Simulation summary

[hybrid DFT (HSE06)] ZrVGe (I4/mmm): DOS near E_F (about ±0.2 eV) = 0.368 states/eV per atom
[hybrid DFT (HSE06)] Sc4Sb3Se (Pm-3m, #221): DOS near E_F (about ±0.2 eV) = 0.243 states/eV per atom
[DFT (r2SCAN)] TiHfC (Pmn21, #31): DOS near E_F (about ±0.2 eV) = 0.564 states/eV per atom, unscreened plasma energy averaged over polarisation directions = 3.688 eV, product of resistivity and electron mean free path, averaged over directions = 14.08 10⁻¹⁶ Ω m²
[r2SCAN+SOC] MnP-type PtGe (Pnma), +1.5% biaxial strain in the (100) plane: DOS near E_F (about ±0.2 eV) = 0.277 states/eV per atom, E_strain = 4.818 meV atom⁻¹, mean in-plane stress (negative in compression) = 2.969 GPa